Calculated properties

- RuIrCo in P3m1, trigonal: r2SCAN DOS within ~0.4 eV of EF 1.027 states/eV per atom, DOS spin polarization near EF -21.57 %, largest atomic spin magnetic moment 1.811 μ_B
- ε-Ag₃Sn in Pmmn, orthorhombic, Zn substitutional on Ag (site 1 of 2), doped with 4.17% zinc: PBEsol (remark: doubtful: the k-mesh, or the interpolation on it, may be too coarse) DOS within ~0.4 eV of EF 0.275 states/eV per atom
- WVS₃Se in P3m1, trigonal, Br substitutional on Se, 1 out of 4: PBE+D3(BJ) DOS within ~0.4 eV of EF 0.315 states/eV per atom
- Nb₂AlC MAX phase in P6₃/mmc, hexagonal, N substitutional on C, 1 out of 8: PBEsol DOS within ~0.4 eV of EF 0.364 states/eV per atom
- TiTaNbC₃ in Imm2, orthorhombic: r2SCAN DOS within ~0.4 eV of EF 0.294 states/eV per atom
- Fe (elemental iron) in Fmmm, orthorhombic, Ru substitutional, -1.2% biaxial strain in the (110) plane, 1/32 doping: LDA DOS within ~0.4 eV of EF 1.398 states/eV per atom, DOS spin polarization near EF -0.60 %, net spin magnetization integrated over the cell 0.417 μ_B, largest atomic spin magnetic moment 1.424 μ_B
- Hf3W3C5N in P31m: LDA DOS within ~0.4 eV of EF 0.490 states/eV per atom, excess enthalpy over a mechanical mixture of P-6m2 HfWN₂ and P-6m2 HfWC₂ -36.49 meV/atom
- Fe₂Co₃Ni₃ in P4mm, tetragonal: PBE DOS within ~0.4 eV of EF 0.856 states/eV per atom, DOS spin polarization near EF -49.43 %, largest atomic spin magnetic moment 2.761 μ_B